When CdIn₂Se₄ in P-42m (ε_biax = +0.5% in the (001) plane) is calculated with PBEsol, the volume is 28.4 Å³/atom.
We ran r²SCAN0 on GePb₂O₆ in C222 and found that its calculated smallest direct gap is 3.013 eV.
When K₂SeBr₆ in Fm-3m (at 3 GPa) is calculated with GLLB-SC, the calculated band gap is 2.51 eV.
When TiSi₂O₆ in C2 (+2% biaxial strain parallel to (100), zero out-of-plane strain) is calculated with PBEsol, the static permittivity is 5.5.